Calculated properties

formula, symmetry, case, functional, remark, result
monoclinic Sn₃TaS₆Se₂, "Pm, no. 6", "free-standing 2D crystal, number of layers: 1", HSE06+D3(BJ), -, average DOS within approximately ±0.2 eV of the Fermi level 0.120 states/eV per atom
GaZnMg₄, -, "thin film exposing the (110) face, thickness ~12 Å, In replacing the outermost Ga atoms", DFT-r2SCAN, doubtful, average DOS within approximately ±0.2 eV of the Fermi level 0.395 states/eV per atom
cubic uranium trisilicide, "Pm3̄m, no. 221", "(311) surface plane, thickness t = 12.0 Å", DFT-r2SCAN, -, average DOS within approximately ±0.2 eV of the Fermi level 1.010 states/eV per atom
BaPt4Si4, I4/m, "(100) surface, 12.7 Å film", r2SCAN+SOC, doubtful, average DOS within approximately ±0.2 eV of the Fermi level 0.328 states/eV per atom
hexagonal NiCo₂Ir, "P6̄m2, no. 187", "(112̄0) surface plane, thickness t = 6.5 Å", DFT-PBEsol, -, average DOS within approximately ±0.2 eV of the Fermi level 1.540 states/eV per atom; spin polarisation of the electronic states near the Fermi level -40.71 %; maximum site-projected spin moment 1.917 Bohr magnetons
orthorhombic V₅Ti, "Cmmm, no. 65", "(100) surface plane, thickness t = 8.6 Å", rVV10, -, average DOS within approximately ±0.2 eV of the Fermi level 1.658 states/eV per atom
rhombohedral Zn₂Au₄LaMg, "R3̄m, no. 166", -, DFT-r2SCAN, -, average DOS within approximately ±0.2 eV of the Fermi level 0.404 states/eV per atom
tetragonal Zn₂CaSr₃, "P4mm, no. 99", -, r2SCAN+SOC, -, average DOS within approximately ±0.2 eV of the Fermi level 0.822 states/eV per atom
PdCo₂Fe₂, -, "thin film exposing the (101) face, ca. 11 Å thick, in the ordered crystal's own setting, outermost Co sites occupied by Pt", DFT (LDA), "doubtful: the cells may differ in a second way, such as a distortion that only some of them made, so their differences needn't come from the stated change", average DOS within approximately ±0.2 eV of the Fermi level 0.812 states/eV per atom; spin polarisation of the electronic states near the Fermi level -46.09 %
tetragonal PdCo₂Sc₃, "P4/mmm, no. 123", "(110) surface plane, thickness t = 8.9 Å", r2SCAN+rVV10, -, average DOS within approximately ±0.2 eV of the Fermi level 0.558 states/eV per atom; spin polarisation of the electronic states near the Fermi level 3.73 %; maximum site-projected spin moment 1.423 Bohr magnetons
MgY4In3, I4/mmm, "(100) surface, 7.9 Å film", DFT-r2SCAN, -, average DOS within approximately ±0.2 eV of the Fermi level 0.960 states/eV per atom
In₂Sc₃Mg, -, "thin film exposing the (110) face, thickness ~8 Å, Tl replacing the outermost In atoms", DFT (LDA), -, average DOS within approximately ±0.2 eV of the Fermi level 1.401 states/eV per atom
Cs2OsCl6, Fm-3m, "(110) surface, 10.8 Å film", DFT-PBEsol, -, average DOS within approximately ±0.2 eV of the Fermi level 0.764 states/eV per atom; spin polarisation of the electronic states near the Fermi level -99.99 %; maximum site-projected spin moment 1.465 Bohr magnetons
AlGa₂Ta, -, "thin film exposing the (100) face, film thickness ca. 11 Å, Miller indices {110} in the underlying tetragonal lattice, Sn substitution at the outermost Al positions", DFT-HSE06, -, average DOS within approximately ±0.2 eV of the Fermi level 0.308 states/eV per atom
orthorhombic IrNb, "Pmma, no. 51", "(100) surface plane, thickness t = 20.5 Å", rev-vdW-DF2, -, average DOS within approximately ±0.2 eV of the Fermi level 0.697 states/eV per atom
CaSc4Ga5, P4/mmm, -, r2SCAN-L, -, average DOS within approximately ±0.2 eV of the Fermi level 0.499 states/eV per atom